Computed values

Task: estimate the collision-limit rate theory on ωB97M-V//ωB97X-D3(BJ) result for the ligand redistribution YCl3(g) + SiH(CH3)3(g) → YHCl2(g) + SiCl(CH3)3(g) (remark: not checked against measurements; no saddle was found, and the real rate may be far lower).
Answer: log10 of an upper bound on the reaction probability per collision (100 °C, high-pressure limit) -15.1, log10 of an upper bound on the reaction probability per collision (200 °C, high-pressure limit) -11.7, log10 of an upper bound on the reaction probability per collision (300 °C, high-pressure limit) -9.5 and log10 of an upper bound on the reaction probability per collision (400 °C, high-pressure limit) -7.9

Q: What does collision-limit rate theory on ωB97M-V//ωB97X-D3(BJ) give for the gas-phase ligand exchange ScBr3 + Ga(CH3)3 → Sc(CH3)Br2 + Ga(CH3)2Br (remark: not checked against measurements; no saddle was found, and the real rate may be far lower)?
A: The log10 of an upper bound on the reaction probability per collision (100 °C, high-pressure limit) is -6.1, the log10 of an upper bound on the reaction probability per collision (200 °C, high-pressure limit) is -4.5, the log10 of an upper bound on the reaction probability per collision (300 °C, high-pressure limit) is -3.5 and the log10 of an upper bound on the reaction probability per collision (400 °C, high-pressure limit) is -2.7.

Task: estimate the collision-limit rate theory on ωB97M-V//ωB97X-D3(BJ) result for the gas-phase protolysis Cu(acac)2 + (CH3)3CNH2 → Cu((CH3)3CNH)(acac) + Hacac (Hacac: acetylacetone (enol), acac: acetylacetonate) (remark: this method missed its lab check on rates; no saddle was found, and the real rate may be far lower).
Answer: log10 of an upper bound on the reaction probability per collision (100 °C, high-pressure limit) -12.3, log10 of an upper bound on the reaction probability per collision (200 °C, high-pressure limit) -9.5, log10 of an upper bound on the reaction probability per collision (300 °C, high-pressure limit) -7.6 and log10 of an upper bound on the reaction probability per collision (400 °C, high-pressure limit) -6.4